Computed values

ScMnGa (space group P4/nmm) / SevenNet-l3i5 (machine-learned potential) / incompressibility 87 GPa
CoCrS2Br2, 2D slab, uniaxial ε = -1% along the shortest lattice translation / HSE06 / largest local magnetic moment (spin contribution) 2.790 Bohr magnetons
Fe2Co7Pt3 intermetallic (space group Cm, #8), in the Fe2Co7Ni3 lattice / PBEsol / theoretical band gap Eg 0.0 eV
Hf3Co6B3Si2Ge (space group Fmm2, #42) / WC / theoretical band gap Eg 0.0 eV
Fe4CoNi3B4 (space group Amm2) / r²SCAN / formation energy -0.2 eV/atom
Ta5Pd intermetallic (space group C2/m, #12) / HSE06 / formation energy -0.2 eV/atom
Ta2ReS6 (tantalum rhenium sulfide) (space group Cm, #8) / vdW-DF-C09 / N(E) within ~0.2 eV of EF 0.383 states/eV per atom
Ca3Y intermetallic (space group P4/mmm, #123) / optB88-vdW (remark: doubtful: it includes the strain energy of another functional's geometry) / ΔE relative to P4/nmm 57.42 meV atom⁻¹